DFT results

1. rhombohedral MgCd4S3Se2 (space group R3m), (11-20) face, 4.2 Å film: HSE06 γ_surf 0.31 J m-2
2. La4AsTe3 (space group R-3m), (10-10) surface, 3.8 Å film: PET-MAD-S 1.6 (machine-learned potential) γ_surf 0.90 J m-2